Computed values

| Crystal | Symmetry | Case | Functional | Strain energy E_s [meV/atom] | Direction-averaged in-plane stress σ_ip (positive for tension) [GPa] |
|---|---|---|---|---|---|
| ordered Sn₀.₅Ge₀.₄₃₇₅Si₀.₀₆₂₅ | P3m1 | +1.5% equibiaxial strain in (112̄0) | PET-OMat-S (machine-learned potential) | 3.751 | 1.318 |